Crystal  Space group  System  Method  Remark  Result
TiMg2B6  C2/m, No. 12  -  DFT (r2SCAN)  -  density of states within about 0.2 eV of the Fermi energy 0.209 states/eV per atom
ZrGa2-type Al2Ti  -  -  DFT (PBE)  -  density of states within about 0.2 eV of the Fermi energy 0.423 states/eV per atom
Ta3Hf2C5  R-3m, No. 166  ε_[1-100] = +0.5%, uniaxial  RPBE  -  density of states within about 0.2 eV of the Fermi energy 0.257 states/eV per atom; E_strain 0.427 meV/atom; σ_uniaxial (tensile > 0) 2.292 GPa
PtS  -  two-dimensional structure  LDA+SOC  -  density of states within about 0.2 eV of the Fermi energy 0.532 states/eV per atom
GaAgY2  P4/mmm, No. 123  under an applied pressure of 1.5 GPa  WC  -  density of states within about 0.2 eV of the Fermi energy 0.650 states/eV per atom; mean Fermi speed 3.483 10⁵ m/s
FeCo9  Amm2  -  DFT (PBE)  -  density of states within about 0.2 eV of the Fermi energy 0.936 states/eV per atom; degree of spin polarisation around EF -65.84 %; largest local magnetic moment (spin contribution) 2.503 Bohr magnetons
ZrSSe  P-6m2, No. 187  -  rev-vdW-DF2  doubtful  density of states within about 0.2 eV of the Fermi energy 0.237 states/eV per atom
Ag5CuSn2  Pmm2  -3% biaxial strain in the (100) plane  rev-vdW-DF2  -  density of states within about 0.2 eV of the Fermi energy 0.273 states/eV per atom